First-principles data

formula	space group	system	method	remark	ΔHf [eV/atom]
Sc2TaNbAuAg	Cm	superlattice, 1/1 stacking	DFT (r2SCAN)	doubtful: it includes the strain energy of another functional's geometry	-0.1
Ag2Cu2NiPdSn2	Pm	superlattice, 1/1 stacking	DFT-PBE	doubtful: it includes the strain energy of another functional's geometry	0.0
Cu2TaNbO6	R32	superlattice, 2/2 stacking	DFT (LDA)	-	-2.3
Mg3O2S	P-3m1	-	SevenNet-l3i5 (machine-learned potential)	-	-2.0